B1 magnesium oxide, B atom occupying a Mg lattice site paired with a F atom occupying an O lattice site, charge +1, Cs symmetry, local vibrational mode: the 3rd highest of 3 by PBEsol at r²SCAN's lattice (remark: its lab check passed, but had no case like this) → harmonic wavenumber 787 cm-1
[MoO$_{2}$F$_{4}$]²⁻ in aqueous solution, octahedral coordination, spin singlet by B3LYP-D4/C-PCM with no outer waters → shortest bond length from Mo to F 1.948 Å, longest bond length from Mo to F 2.056 Å, bond length from Mo to oxo 1.720 Å
S substituting for Si at the coincidence interface of C54 TiSi2(001) with bcc Ta(110), solute coverage of one atom per 1.18 nm², 6 surface cells matched to 15, twisted by 10.7°, Ta under 1.6% and 0.2% strain, shortest axis taken as a and longest as c by RPBE (remark: not checked against measurements; an idealized interface, with no sites tried inside the Ta) → segregation energy from a substitutional site in bulk TiSi2 (negative if bound) (most stable site) -0.75 eV
β-Si$_{3}$N$_{4}$(0001) slab terminated by 6.0 NH$_{2}$ and 6.0 NH per square nanometer of surface, O atom (bonded to N of the surface; accepting 2 H bonds from N) of adsorbed atomic O, surface coverage 0.67 nm⁻² by HSE06 ΔSCF on r²SCAN+rVV10 geometries (remark: its lab check passed, but had no case like this; at best metastable, as a reacted form is lower) → core-level O 1s binding energy (from the vacuum level of the adsorbate-free surface, calibrated to one measured line) 534.52 eV
an O vacancy with added 2 H near the interface of amorphous Al2O3 on amorphous InGaZn4O7, 0.7 Å into the amorphous Al2O3 from interface 1 by HSE06 hybrid DFT (remark: one site in one model; shallow levels aren't counted; the passivant doesn't stay bonded at the defect; includes a wider rearrangement of the stack) → stable charge across the gap of amorphous InGaZn4O7 4 e
diamond-cubic germanium, interstitial C atom, most favourable atomic arrangement for each defect charge by DD-r²SCAN → lowest principal value of the elastic dipole (positive if it expands the crystal) (charge +1, Fermi level at the valence band top) -2.1 eV, middle principal value of the elastic dipole (positive if it expands the crystal) (charge +1, Fermi level at the valence band top) 7.7 eV, highest principal value of the elastic dipole (positive if it expands the crystal) (charge +1, Fermi level at the valence band top) 14.9 eV
one W atom on unsupported monolayer 1H-MoS$_{2}$ with a 21.8° tilt boundary of pentagon-heptagon pairs, S-S bonded by r²SCAN+rVV10 (remark: this method missed its lab check) → binding energy (at its deepest site, against the free atom, positive if bound) 9.15 eV, energy relative to bulk W (at its deepest site) -0.79 eV, energy relative to an adatom on the pristine sheet (at its deepest site) -7.22 eV
ScAl7N8 (space group Cm), interstitial C, an ordered alloy by r²SCAN with HSE06 band edges (remark: a lower state may be missing) → zero phonon line (hole capture at charge 0) 2.78 eV, relaxation energy (hole capture at charge 0) 0.82 eV, mean phonon energy (hole capture at charge 0) 118 meV, lower bound on the Huang Rhys factor (hole capture at charge 0) 7.0, classical barrier to nonradiative capture (hole capture at charge 0) 1.17 eV, emission width at 300 K (hole capture at charge 0) 0.74 eV
gaseous RhCp(CO)(OH2)⁺, doublet, cation of: aqua(carbonyl)(cyclopentadienyl)rhodium by ωB97X-D3(BJ) → zero-point energy 3.211 eV
In$_{2}$O$_{3}$(111) (bixbyite phase, hydroxylated, 3.4 μ-OH/nm²) + 4.5 adsorbed HCl/nm², 1.78 nm² slab cell by r²SCAN+rVV10 (remark: a rebuilt layer, which a real surface needn't reach) → mean Bader charge before the modification (surface O bonded to 1 H of the added atoms) -1.26 e, mean Bader charge after the modification (surface O bonded to 1 H of the added atoms) -1.25 e, mean length of the intact back bonds to In before the modification (surface O bonded to 1 H of the added atoms) 2.172 Å, mean length of the intact back bonds to In after the modification (surface O bonded to 1 H of the added atoms) 2.244 Å
gaseous LuBr3, name: lutetium tribromide by ωB97M-V//ωB97X-D3(BJ) → Br 4p share of the orbital emptied by vertical ionization 99 %, root-mean-square radius of the orbital emptied by vertical ionization 2.8 Å
a-Al$_{2}$O$_{3}$ with a surface OH coverage of 7.2 per nm², reaction Ru(chd)(CO)3 → Ru(chd)(CO)2* + CO (Ru(chd)(CO)3 = tricarbonyl(1,3-cyclohexadiene)ruthenium), 10 Pa gas pressure, 1.11 nm² cell by transition-state theory on rev-vdW-DF2//r²SCAN+rVV10 (remark: not checked against measurements; one patch of a glass that a learned potential made; other bonds change too; the slab has a lower form) → Arrhenius activation energy of desorption of the gaseous product (250 °C) 0.13 eV, log10 of the rate constant of desorption of the gaseous product in s⁻¹ (250 °C) 12.9
clean GaP(001)-2×4 with mixed dimers, reaction AsH3(g) → AsH2* + H* (dissociative adsorption; AsH2 goes to the Ga atom and H to the P atom) at the two atoms of one dimer (bare Ga and bare P), 2.36 nm² cell by RPBE//r²SCAN+rVV10 (remark: r2SCAN+rVV10 missed its lab check on barriers) → activation barrier (from the adsorbed state) 0.83 eV, transition-state energy (relative to the separated reactants) 0.67 eV, reverse barrier 1.39 eV
gas-phase dissociative electron attachment e⁻ + AsH2Ph → AsHPh⁻ + H by CCSD(T)//ωB97X-D3(BJ) (remark: not checked against measurements) → thermochemical threshold energy at 0 K 1.51 eV
alpha-quartz silica, interstitial N atom, total spin moment of 0 μB in the -1 charge state and 1 μB in the -2 charge state, with a metastable structure in the -1 charge state by DD-r²SCAN (remark: a lower electronic state was found; one charge is never the lowest (negative U); one vibration describes it poorly; the carrier changes its orbital on the way; from an extrapolated curve; such barriers missed their lab check, and real ones can be far lower) → Marcus capture barrier (electron capture at charge -1) 0.23 eV, Marcus capture barrier (hole capture at charge -2) 0.59 eV
zinc blende boron phosphide (space group F$\bar{4}$3m, No. 216), interstitial Li atom, charge +1, defect conc. 1E20 cm-3, w/o free-carrier scattering by HSE06 (partly with r²SCAN force constants) + T-matrix and Boltzmann transport (remark: the same calculation in r2SCAN missed its lab check on dopants that give free carriers) → mean phonon-defect scattering rate (1.5 THz) 0.0073 ns⁻¹, mean phonon-defect scattering rate (2 THz) 0.023 ns⁻¹, mean phonon-defect scattering rate (3 THz) 0.13 ns⁻¹, mean phonon-defect scattering rate (4 THz) 0.44 ns⁻¹, mean phonon-defect scattering rate (6 THz) 3.7 ns⁻¹, mean phonon-defect scattering rate (8 THz) 27 ns⁻¹